First-principles data

Within BEEF-vdW on rev-vdW-DF2 geometries, an ordered monolayer of the carboxylic acid C19H38O2 (R-COOH → RCOO* + ½ H2, R = octadecyl) on adsorbate-free Al(111) surface (3.63 molecules per nm², 1 per cell) (remark: not checked against measurements) is found to have a substrate workfunction (WF) before SAM deposition of 4.29 eV.

silver segregated at the Ru(0001)∥N-terminated WC-type TaN(0001) coincidence interface (one solute atom per 1.01 nm², matched at 16:13 surface cells, rotated by 13.9°, TaN strained by 2.2% and 2.2%) was studied in r²SCAN (remark: not checked against measurements; an idealized interface, with no sites tried inside the TaN; the fracture surfaces are metastable), where its surface segregation energy E_seg^surf relative to substitution in bulk Ru, solute on the TaN fracture surface (negative if bound) equals -1.34 eV.

Within transition-state theory on HSE06-D3(BJ)//r²SCAN+rVV10, the reaction O-Sb(NMe2)2* + H → O-Sb(NMe2)(NMeCH2)* + H2 (hydrogen abstraction by a radical; following O-H* + Sb(NMe2)3 → O-Sb(NMe2)2* + HNMe2; the grafted Sb is bonded to one O of the surface) on α-cristobalite SiO2(101) with 4.9 single silanols per nm² (1.63 nm² cell) (remark: not checked against measurements) is found to have a log₁₀ of the rate of crossing the barrier from the gas, per free site, in s⁻¹, at p = 1 Torr and T = 100 °C of 4.9, a log₁₀ of the rate of crossing the barrier from the gas, per free site, in s⁻¹, at p = 1 Torr and T = 200 °C of 4.9, a log₁₀ of the rate of crossing the barrier from the gas, per free site, in s⁻¹, at p = 1 Torr and T = 300 °C of 5.0 and a log₁₀ of the rate of crossing the barrier from the gas, per free site, in s⁻¹, at p = 1 Torr and T = 400 °C of 5.0.

Within r²SCAN ΔSCF on r²SCAN+rVV10 geometries, a surface O atom (bonded to 2 Zr, and to Si of the adsorbate; level with the adsorbate-free surface's top heavy atom) beside intact adsorbed trisilylamine on bare monoclinic ZrO2(-111) (coverage 0.75 per nm²) (remark: its lab check passed, but had no case like this; at best metastable, as a reacted form is lower) is found to have a BE(O 1s) relative to E_vac of the surface prior to adsorption (single-line experimental calibration) of 535.14 eV, an oxygen 1s core-electron binding energy shift (ΔCEBE) from the same level in the substrate of -0.01 eV, an O 1s core-level shift excluding final-state screening, relative to the same line of the substrate of -0.49 eV and a final-state (screening) contribution to the O 1s binding energy shift from the substrate line of 0.48 eV.

Al(acac)(CH3)(ads) → Al(CH3)(ads) + acac(ads) on Ni2Al3(10-11) with Al termination (acac: acetylacetonate) was studied in harmonic transition-state theory on optB88-vdW//rev-vdW-DF2 (remark: the same calculation in rev-vdW-DF2 missed its lab check on barriers; the barrier may be too low, as DFT didn't follow the whole path; DFT didn't follow the whole path), where its log10(k_f/s⁻¹) at 200 °C equals 2.7, its log10(k_f/s⁻¹) at 300 °C equals 4.6, its log10(k_f/s⁻¹) at 400 °C equals 5.9 and its log₁₀(k_−1/s⁻¹), reverse step, per site with θ = 1 for each reacting adsorbate, T = 300 °C equals 6.3.

Within HSE06, Zn on Ga's site next to a vacancy of O in InGaZnO4 in P2/m (Ga and Zn ordered in rows, charge 0, spin 1/2, on the O site with 2 Ga and 2 Zn at a mean 1.99 Å, about Cs symmetry, nucleus: In with 6 O at 2.15 to 2.21 Å, 3.57 Å from the atom with the most spin, mean of 2 alike) (remark: this charge is never the stable one; the isotropic part lacks core polarization) is found to have an A(¹¹⁵In) principal value (smallest in magnitude) of 58.9 MHz, a principal ¹¹⁵In hyperfine coupling constant of intermediate magnitude of 59.0 MHz and a principal ¹¹⁵In hyperfine coupling constant of largest magnitude of 62.0 MHz.

Within transition-state theory on HSE06-D3(BJ)//r²SCAN+rVV10, the reaction O-H* + Si3H8 → O-SiH2(SiH3)* + SiH4 (first ligand exchange) on hydroxylated monoclinic-phase HfO2(-111) at 2.3 terminal plus 2.3 bridging OH per nm² (1.31 nm² cell) (remark: r2SCAN+rVV10 missed its lab check on barriers) is found to have a base-10 logarithm of the forward reaction rate (s⁻¹ per vacant site) for the gaseous reactant at 1 Torr and 200 °C of 1.4, a base-10 logarithm of the forward reaction rate (s⁻¹ per vacant site) for the gaseous reactant at 1 Torr and 300 °C of 1.1, a base-10 logarithm of the forward reaction rate (s⁻¹ per vacant site) for the gaseous reactant at 1 Torr and 400 °C of 1.0, a log10 of the rate constant (s⁻¹) for reaction from the adsorbed state at 100 °C of 1.4, a log10 of the rate constant (s⁻¹) for reaction from the adsorbed state at 200 °C of 3.8 and a log10 of the rate constant (s⁻¹) for reaction from the adsorbed state at 300 °C of 5.3.

Within PW6B95-D3(BJ)//ωB97X-D3(BJ), the product complex of the gas-phase protolysis GaHF2 + H2 → GaH2F + HF (singlet) (remark: not checked against measurements) is found to have a relative enthalpy at 298 K (vs. separated reactants) of 32.7 kJ mol⁻¹.